| Crystal | Space group | Case | Functional | Remark | Result | observed |
|---|---|---|---|---|---|---|
| Ta2MnFe | No. 123 | (110) facet, d_slab = 8.6 Å | MGGAC | - | DOS near E_F (about ±0.2 eV) 0.735 states/eV per atom; spin polarization P close to the Fermi level 15.47 %; maximum site-projected spin moment 3.266 μ_B | - |
| ordered Sn0.5Si1.5GeC | No. 6 | Bi on the Sn site (site 1 of 2), site fraction 1/4 | PBEsol | - | DOS near E_F (about ±0.4 eV) 0.169 states/eV per atom | - |
| HfPtS4 | No. 12 | - | HSE06+D3(BJ) | - | theoretical VBM–CBM gap 1.74 eV | - |
| Ca5Ge3O11 | No. 2 | P on the O site (site 4 of 11), site fraction 1/22 | LDA | - | net spin magnetic moment per cell 1 μ_B; maximum site-projected spin moment 0.813 μ_B | - |
| Ti3VMoC5 | No. 8 | - | r²SCAN | - | theoretical VBM–CBM gap 0.00 eV | - |
| 14H-PbI2 | - | two-dimensional structure, layer number N = 1 | rVV10 | - | formation energy -0.90 eV per atom | - |
| CaSn2S5 | No. 59 | two-dimensional structure, 2L | r2SCAN+rVV10 | - | E_vac − E_CBM 4.92 eV | - |
| TaV3Te8 | R-3m | sheet, 2 layers | TM | - | magnetization M 0.36 μ_B/atom | - |
| HfTa4Nb5 | P4/mmm | - | r²SCAN | - | DOS near E_F (about ±0.2 eV) 1.407 states/eV per atom | - |
| SnS | No. 19 | (010) facet, d_slab = 8.9 Å | HISS | - | theoretical VBM–CBM gap 1.84 eV | bulk SnS (orthorhombic, Pnma): band gap 1.08 eV |
| ordered InP0.25As0.75 | No. 166 | (10-10) facet, d_slab = 5.7 Å | HSE06 | - | DOS near E_F (about ±0.2 eV) 0.238 states/eV per atom | - |
| Mg2TaN3 | C2/c | - | vdW-DF-C09 | - | electron effective mass m* 0.57 m₀ | - |
| MgMn2F6 | R-3 | - | HSE06 | - | theoretical VBM–CBM gap 5.00 eV | - |
| ordered MoS0.25Se1.25Te0.5 | No. 156 | neutral vacancy on the Te sublattice (site 2 of 2), 36-atom supercell | HSEsol | - | theoretical largest gap near E_F 0.231 eV; theoretical occupied-unoccupied gap 0.231 eV | - |
| Fr2Se | Fm-3m | (110) surface, 11.9 Å film | HSEsol | - | theoretical VBM–CBM gap 1.89 eV | - |
| YAgSe2 | No. 113 | - | PET-OMat-S (machine-learned potential) | - | formation energy -1.24 eV per atom | - |
| Hf2ZrSeTe5 | No. 156 | Nb on the Hf site (next to 6 Te), site fraction 1/8 | HISS | - | DOS near E_F (about ±0.4 eV) 0.182 states/eV per atom | - |
| Ti4Al5 | I4/mmm | (110) surface, 12.2 Å film | HSE06 | - | DOS near E_F (about ±0.2 eV) 0.612 states/eV per atom | - |
| Hf4Zn2In5 | P2/m | - | r2SCAN+SOC | - | formation energy -0.26 eV per atom | - |
| Fe13Ge3 | No. 221 | - | SCAN+rVV10 | - | DOS near E_F (about ±0.4 eV) 0.674 states/eV per atom; spin polarization P close to the Fermi level -44.96 %; maximum site-projected spin moment 2.746 μ_B | - |
| LaSe2 | No. 14 | (001) facet, d_slab = 16.8 Å | HSE06 | - | IP 5.13 eV | - |
| AgBi2Se3Cl | No. 11 | (010) facet, d_slab = 6.1 Å | r²SCAN | - | theoretical VBM–CBM gap 1.51 eV | - |
| Ga2AlP2Sb | No. 8 | (010) facet, d_slab = 6.0 Å | GW (G₀W₀@r2SCAN) | - | theoretical smallest valence-to-conduction band gap at the same k-point 1.745 eV | - |
| TbOCl | No. 129 | (100) facet, d_slab = 5.8 Å | HSE06 | - | IP 6.49 eV | - |
| VFePt2 | Pmmn | - | PBEsol | doubtful | volume per atom 13.4 Å3/atom | - |
| Ti2NiZn5 | No. 139 | - | r²SCAN | - | DOS near E_F (about ±0.4 eV) 0.627 states/eV per atom | - |
| Ag2CuZn3 | No. 65 | (010) facet, d_slab = 6.3 Å | PET-OMat-S (machine-learned potential) | - | γ_surf 0.91 J/m² | - |
| YRhZnCd3 | R3m | - | PBEsol | doubtful | G_VRH 22.51 GPa; polycrystalline Young's modulus (Hill) 62.95 GPa; Poisson's ratio from the Hill-averaged bulk and shear moduli 0.398 | - |
| γ-Ni2SiO4 | - | Ag on the Si site, site fraction 1/4 | DD-RSH-CAM | - | theoretical largest gap near E_F 1.870 eV; theoretical occupied-unoccupied gap 0.000 eV; net spin magnetic moment per cell 13 μ_B; maximum site-projected spin moment 1.815 μ_B | - |
| ordered Hf0.5Zr1.5CS | No. 156 | Br on the S site (next to 3 Hf and 3 Zr), site fraction 1/8 | PBEsol | - | DOS near E_F (about ±0.4 eV) 0.253 states/eV per atom | - |
| Eu2CN2Cl2 | C2/m | (100) surface, 9.4 Å film | HSE06 | - | magnetization M 2.00 μ_B/atom | - |
| Ti4Co5Ag | No. 123 | (110) facet, d_slab = 4.2 Å | r2SCAN+rVV10 | - | work function φ 4.17 eV | - |